First-principles data

AgCuAl2Te2Se2 [C2] / HSE06 hybrid DFT / theoretical energy gap: 1.90 eV
triclinic SnAu$_{2}$F$_{8}$ [P$\bar{1}$] / HSE06 hybrid DFT / theoretical energy gap: 3.14 eV
monoclinic V$_{3}$MgO$_{6}$ [C2/m] / HSE06 hybrid DFT / theoretical energy gap: 1.75 eV
monoclinic Cr$_{2}$PtO$_{8}$ [C2/m] / r2SCAN+rVV10 / theoretical energy gap: 0.99 eV
monoclinic In$_{2}$ZnGeN$_{4}$ [Pc] / HSE06+D3 / theoretical energy gap: 1.79 eV
orthorhombic GaCuMn [Imma] / r2SCAN meta-GGA / theoretical energy gap: 0.00 eV
CaSiH [R-3m] / r2SCAN meta-GGA / theoretical energy gap: 0.00 eV
trigonal Mn$_{2}$BiO$_{6}$ [P$\bar{3}$1m] / HSE06 hybrid DFT / theoretical energy gap: 1.34 eV
La2BiTe [I41/amd] / HSE06 hybrid DFT / theoretical energy gap: 0.00 eV
triclinic ScSeS [P$\bar{1}$] / HSE06 hybrid DFT / theoretical energy gap: 1.80 eV
tetragonal In$_{3}$YS$_{6}$ [I4$_{1}$/amd], non-spin-polarized / r2SCAN+rVV10 / theoretical energy gap: 1.23 eV
α-VAgO$_{3}$ [C2/c] / HSE06 hybrid DFT / theoretical energy gap: 3.13 eV
tetragonal InAg$_{2}$BS$_{4}$ [I$\bar{4}$] / r2SCAN meta-GGA / theoretical energy gap: 1.47 eV
Hg7Cd24ZnSe32 [P-43m] / HSE06 hybrid DFT / theoretical energy gap: 1.14 eV
monoclinic HgV$_{23}$Sc$_{4}$Ge$_{24}$ [C2] / r2SCAN meta-GGA / theoretical energy gap: 0.00 eV
zircon-type ZrSiO$_{4}$ / HSE06 hybrid DFT / theoretical energy gap: 6.45 eV; vs measured: band gap = 6.5 eV (body-centred tetragonal, approximate experimental value)
Zn4BeS5 [I-4m2] / HSE06 hybrid DFT / theoretical energy gap: 3.75 eV
double perovskite WMgLaNaO$_{6}$ [C2/m] / DD-RSH-CAM with spin-orbit coupling / theoretical energy gap: 5.92 eV
tetragonal AgYbS$_{2}$ [I4$_{1}$/amd] / HSE06 hybrid DFT / theoretical energy gap: 0.12 eV
TiO$_{2}$(H) / HSE06 hybrid DFT / theoretical energy gap: 4.24 eV; vs measured: TiO2 (TiO2(B)): band gap = 3.0 eV (n-type)
cubic GaCe$_{3}$C [Pm$\bar{3}$m] / r2SCAN meta-GGA / theoretical energy gap: 0.00 eV
triclinic Ge$_{2}$TcSi$_{21}$O$_{48}$ [P1] / HSE06 hybrid DFT / theoretical energy gap: 2.55 eV
tetragonal GaFeMgO$_{4}$ [P4$_{1}$22] / HSE06 hybrid DFT / theoretical energy gap: 3.24 eV
monoclinic ordered Ga$_{0.75}$Al$_{0.25}$N [Pm] / HSE06 hybrid DFT / theoretical energy gap: 3.76 eV; vs measured: Ga0.75Al0.25N (alloy, amorphous): optical gap = 4.1 eV (film, from transmission cutoff near 300 nm, UV-visible transmission)